Simulation summary

orthorhombic B1 C1 Mo2 (Cmcm) | B3LYP | lattice constant a: 3.113 Å | lattice constant b: 17.559 Å | lattice constant c: 3.069 Å